Computed values

Q: What does LDA (VWN) give for Fe<sub>6</sub>Ga<sub>2</sub>C (space group P4/mmm) (ε<sub>biax</sub> = -3.6% in the (100) plane)?
A: The total magnetic moment per atom is 0.99 μB per atom.

Task: estimate the PW91 result for MgScGaSnN<sub>4</sub> (space group Pm).
Answer: atomic volume 14.0 Å3/atom

Task: estimate the HSE06@PBE result for a sheet of WMo3SSe7.
Answer: calculated minimum direct energy gap 1.996 eV

Task: estimate the PET-OMat-S (machine-learned potential) result for Hf<sub>2</sub>Zr<sub>3</sub>N<sub>5</sub> (space group I4/mmm).
Answer: ΔE<sub>f</sub> -1.81 eV atom⁻¹

Task: estimate the PET-OMat-S+D3(BJ) (machine-learned potential) result for Zn<sub>4</sub>TeSe<sub>2</sub>S (space group P-42m).
Answer: ΔE<sub>f</sub> -0.61 eV atom⁻¹

Task: estimate the LDA result for Ni<sub>3</sub>Mn (space group Pm-3m) (in the Be<sub>3</sub>Mn lattice).
Answer: electronic density of states near the Fermi level (within about 0.2 eV) 0.907 states/eV per atom, Fermi-surface average of v<sub>F</sub> 2.658 10⁵ m/s, DOS spin polarization near E<sub>F</sub> 49.88 % and highest spin magnetic moment among all atomic sites 2.051 Bohr magnetons
Experimentally, unstrained Ni3Mn (Cu3Au type, ordered, Pm-3m) has an ordered moment of 3.18 μB (for Mn, 298 K, neutron diffraction).

Task: estimate the GGA-PBEsol result for CdZnTe2 (space group R3m) (-1.5% biaxial strain in the (0001) plane).
Answer: atomic volume 30.2 Å3/atom

Task: estimate the PBE+U result for SnCrO2F2 (space group C2/c).
Answer: total magnetic moment per atom 0.00 μB per atom

Task: estimate the PBE0+D3(BJ) result for BaCaHf<sub>2</sub>O<sub>6</sub> (space group Pm).
Answer: calculated VBM–CBM gap 5.89 eV

Task: estimate the GGA-PBEsol result for Ga<sub>3</sub>AlO<sub>6</sub> (space group Cm) (+2% strain applied along the [010] axis).
Answer: longest center-to-vertex distance in the Al coordination polyhedron 1.810 angstrom and average lateral strain -0.549 %

Task: estimate the TPSS result for LaSb<sub>3</sub>O<sub>8</sub> (space group Cm) (in the LaBi<sub>3</sub>O<sub>8</sub> lattice).
Answer: CBM effective mass 1.38 mₑ

Task: estimate the PBE+D3(BJ) result for HgZnS<sub>2</sub> (space group P3m1).
Answer: atomic volume 22.5 Å3/atom

Task: estimate the r²SCAN result for CaSc<sub>2</sub>TiO<sub>6</sub> (space group Imm2) (remark: doubtful: it includes the strain energy of another functional's geometry).
Answer: ΔE<sub>f</sub> -3.52 eV atom⁻¹

Q: What does rev-vdW-DF2 give for CuCl<sub>2</sub> (space group Pnnm) (-3% equibiaxial strain in (010), other strain components zero)?
A: The calculated VBM–CBM gap is 0.00 eV.

Q: What does GGA-PBEsol give for HgZnSeTe (space group P3m1) (+3% biaxial strain in the (11-20) plane, other dimensions held)?
A: The strain energy per atom is 16.97 meV per atom and the ⟨σ<sub>∥</sub>⟩ (tension positive) is 3.074 GPa.

Q: What does GGA-PBEsol give for SiGeO<sub>4</sub> (space group I4<sub>1</sub>md) (+1% strain applied along the [001] axis)?
A: The a-axis length is 6.078 angstrom, the lattice constant c is 5.623 angstrom, the ρ is 5.266 g/cm3, the mean nearest-neighbour distance is 1.796 angstrom, the distance from germanium to the closest atom in its first coordination shell is 1.875 angstrom and the longest center-to-vertex distance in the Ge coordination polyhedron is 1.889 angstrom.

Q: What does LDA give for hexagonal diamond Si (space group P63/mmc) (+1% biaxial strain in the (10-10) plane) (remark: doubtful: the gap is so narrow that the bands may be inverted)?
A: The harmonic average of the effective mass of holes over crystal directions is 0.264 mₑ.
Measurements on unstrained Si (phase not stated) find a hole mass of 0.16 m_e (lowest hole mass).

Q: What does GGA-PBE give for NaFeMnO<sub>4</sub> (space group Imma) (-1.5% strain applied along the [001] axis)?
A: The a-axis length is 5.961 angstrom, the unit-cell parameter b is 6.164 angstrom, the lattice constant c is 8.647 angstrom, the ρ is 4.134 g/cm3, the mean nearest-neighbour distance is 1.975 angstrom and the distance from sodium to the closest atom in its first coordination shell is 2.146 angstrom.

Q: What does PET-OMat-S (machine-learned potential) give for FeCoPtNi (space group Pmmm) (+2.4% equibiaxial strain in (010), other strain components zero)?
A: The strain energy per atom is 17.66 meV per atom and the ⟨σ<sub>∥</sub>⟩ (tension positive) is 9.040 GPa.

Task: estimate the PBE+D3(BJ) result for HfPI (space group P3m1).
Answer: ΔE<sub>f</sub> -0.91 eV atom⁻¹

Q: What does GGA-PBE give for Fe3PbSn (space group R-3m)?
A: The total magnetic moment per atom is 1.28 μB per atom.

Q: What does rev-vdW-DF2 give for Ge<sub>2</sub>SSe (space group Pmn2<sub>1</sub>)?
A: The atomic volume is 22.3 Å3/atom.

Task: estimate the GGA-PBE result for Ta<sub>2</sub>HfNbCo<sub>6</sub>Al<sub>2</sub> (space group P3m1).
Answer: electronic density of states near the Fermi level (within about 0.4 eV) 1.196 states/eV per atom

Q: What does GGA-PBE give for RbSr<sub>2</sub>AsI<sub>2</sub> (space group P-6m2)?
A: The CBM effective mass is 0.21 mₑ.

Task: estimate the HSE06@PBE result for In<sub>3</sub>GaS<sub>6</sub> (space group R3) (+1.5% [11-20] uniaxial strain, lateral dimensions fixed) (remark: doubtful: the step to a band edge, which was taken from another method's bands, may not hold here).
Answer: calculated VBM–CBM gap 0.89 eV

Task: estimate the PET-OMAD-S (machine-learned potential) result for SiGe (space group P3m1) (ε<sub>biax</sub> = +1.2% in the (0001) plane).
Answer: strain energy per atom 3.184 meV per atom and ⟨σ<sub>∥</sub>⟩ (tension positive) 1.964 GPa

Q: What does PET-OMat-S (machine-learned potential) give for TiMoN<sub>2</sub> (space group P-6m2)?
A: The G<sub>H</sub> is 159.2 GPa, the VRH-averaged elastic modulus E is 404.2 GPa, the elastic constant C<sub>11</sub> is 508.0 GPa, the elastic constant C<sub>12</sub> is 181.7 GPa, the elastic constant C<sub>13</sub> is 172.7 GPa and the elastic constant C<sub>33</sub> is 559.6 GPa.

Q: What does LDA give for MnNiGa<sub>2</sub> (space group Fm-3m)?
A: The atomic volume is 11.5 Å3/atom.

Q: What does SevenNet-0+D3(BJ) (machine-learned potential) give for CsRbSn<sub>2</sub>Cl<sub>6</sub> (space group P4/mmm) (P = 4 GPa)?
A: The atomic volume is 29.6 Å3/atom.

Q: What does HSE06@PBE give for a freestanding sheet of BiInSe<sub>2</sub>Te?
A: The calculated minimum direct energy gap is 1.492 eV.

Task: estimate the PET-OMat-S (machine-learned potential) result for InAlAsBi (space group Pmm2).
Answer: G<sub>H</sub> 20.77 GPa, VRH-averaged elastic modulus E 53.72 GPa, ν<sub>H</sub> 0.293, polycrystalline longitudinal sound velocity 3.545 km s⁻¹, polycrystalline shear wave velocity 1.917 km s⁻¹ and elastic-constant Debye temperature T<sub>D</sub> 202.2 K

Q: What does GGA-PBE give for Pt2Mo-type VNi2 (space group Immm)?
A: The electronic density of states near the Fermi level (within about 0.2 eV) is 0.847 states/eV per atom and the Fermi-surface average of v<sub>F</sub> is 3.527 10⁵ m/s.